First-principles data

ωB97X-D3(BJ) predicts that the transition state of the gas-phase protolysis PtF6 + CH3C(O)OH → Pt(CH3C(O)O)F5 + HF (triplet path) has a r(Pt–F) for the bond being broken of 2.44 Å, a Pt-F Mayer bond order (breaking bond) of 0.21, a r(H–O) for the bond being broken of 5.32 Å, a H-O Mayer bond order (breaking bond) of 0.00, a forming Pt–O bond length of 2.74 Å and a MBO(Pt···O) for the bond being formed of 0.11.